CH3CNHCH2 adsorbed on Ni/Si-terminated NiSi(111); rev-vdW-DF2; minimum adsorbate–surface C–Si distance 1.90 Å; d_max(C-N) within the adsorbate 1.46 Å; internal C-C bond length of the adsorbate 1.50 Å